Simulation summary

When the Ca(Ga)–Sc(Ga) complex in α-gallium nitride (charge +1, spin 1, about Cs symmetry, nucleus: Ga with 4 N at 1.93 to 1.96 Å, 1.96 Å from the atom with the most spin, mean of 2 alike) is calculated with r2SCAN on HSE06 geometries, the ⁶⁹Ga nuclear quadrupole coupling eQV_zz/h is 17.9 MHz and the spin density integrated over the atom's Voronoi cell is -0.007 electrons.
When the Ca(Ga) defect in beta-gallium(III) oxide (space group No. 12) (charge +1, spin 1, on the Ga site with 6 O at a mean 2.00 Å, about C1 symmetry, nucleus: Ga with 4 O at 1.81 to 1.88 Å, 3.59 Å from the atom with the most spin) is calculated with HSE06 (remark: the sign means little, as η is near 1), the ⁶⁹Ga nuclear quadrupole coupling eQV_zz/h is -32.2 MHz and the η is 0.91.